Simulation summary

crystal & space group & theory & result \\
\hline
Sr2ZnAsN & P21/m, No. 11 & r²SCAN & Fröhlich α (electrons) 1.34; binding energy of the electron polaron 47 meV; electron-polaron mass m_pol 1.0 m₀; Frohlich coupling strength for holes 1.01; binding energy of the hole polaron 35 meV; polaron-renormalised hole mass 0.35 m₀ \\
BaLaCuSe3 & Cmcm, No. 63 & r2SCAN+rVV10 and r2SCAN & Fröhlich α (electrons) 1.67; binding energy of the electron polaron 37 meV; electron-polaron mass m_pol 0.87 m₀; Frohlich coupling strength for holes 1.88; binding energy of the hole polaron 41 meV; polaron-renormalised hole mass 1.1 m₀ \\
Bi3SbO7 & P-1 & r²SCAN & Fröhlich α (electrons) 2.54; binding energy of the electron polaron 128 meV; electron-polaron mass m_pol 1.3 m₀; Frohlich coupling strength for holes 4.44; binding energy of the hole polaron 232 meV; polaron-renormalised hole mass 7.4 m₀ \\
RbClO4 & Pnma & r²SCAN & Fröhlich α (electrons) 5.69; mean energy of the longitudinal polar phonons 23 meV \\
La3CuGeS7 & P63, No. 173 & r²SCAN & Fröhlich α (electrons) 1.68; binding energy of the electron polaron 53 meV; electron-polaron mass m_pol 1.2 m₀; Frohlich coupling strength for holes 2.31; binding energy of the hole polaron 72 meV; mean energy of the longitudinal polar phonons 31 meV \\
LiZnPS4 & I-4 & r²SCAN & Fröhlich α (electrons) 1.96; binding energy of the electron polaron 75 meV; electron-polaron mass m_pol 2.0 m₀; Frohlich coupling strength for holes 1.73; binding energy of the hole polaron 67 meV; polaron-renormalised hole mass 1.5 m₀ \\
C4H10Hg2O6P2 & P21/c, No. 14 & r2SCAN+rVV10 and r2SCAN & Fröhlich α (electrons) 4.86; binding energy of the electron polaron 200 meV; electron-polaron mass m_pol 9.3 m₀; Frohlich coupling strength for holes 8.89; mean energy of the longitudinal polar phonons 38 meV \\
LuGaO3 & P63/mmc & r²SCAN & Fröhlich α (electrons) 1.79; binding energy of the electron polaron 111 meV; electron-polaron mass m_pol 0.48 m₀; Frohlich coupling strength for holes 3.43; binding energy of the hole polaron 220 meV; polaron-renormalised hole mass 2.8 m₀ \\